Calculated properties

ordered Al0.6Ga0.4P0.4As0.6 (Cm) / GGA-PBEsol / direction-averaged hole mass mh (harmonic mean) 0.244 m_e
C8H7AsO2 (P21) / HSE06+D3(BJ) (remark: doubtful) / direction-averaged hole mass mh (harmonic mean) 7.816 m_e
C4H12Si (Pnma) / r2SCAN+D3(BJ) / direction-averaged hole mass mh (harmonic mean) 2.160 m_e
Ba3TiO5 (P-43m) / GGA-PBEsol (remark: doubtful) / direction-averaged hole mass mh (harmonic mean) 1.085 m_e
Cu3P (Pm-3m) / r²SCAN / direction-averaged hole mass mh (harmonic mean) 0.746 m_e
As4Se2S3 (C2/c) / r2SCAN+rVV10 (remark: doubtful) / direction-averaged hole mass mh (harmonic mean) 0.646 m_e
hexagonal strontium nickelate (P63/mmc), at 9 GPa / vdW-DF / direction-averaged hole mass mh (harmonic mean) 3.457 m_e
Sr2Ca4SeTe5 (C2/m) / r²SCAN / direction-averaged hole mass mh (harmonic mean) 0.378 m_e
Al8P5Sb3 (Amm2) / mBJ / direction-averaged hole mass mh (harmonic mean) 0.405 m_e
In2SbAsS6Se2 (P1) / r²SCAN / direction-averaged hole mass mh (harmonic mean) 0.998 m_e
CH8N4O4Te (P-1), -1% biaxial strain in the (100) plane / r2SCAN+D3(BJ) / direction-averaged hole mass mh (harmonic mean) 2.627 m_e / E_strain 0.090 meV per atom / direction-averaged in-plane stress σip (positive for tension) -0.233 GPa
ordered LuMo0.5W0.5N3 (R3) / optB88-vdW (remark: doubtful) / direction-averaged hole mass mh (harmonic mean) 0.882 m_e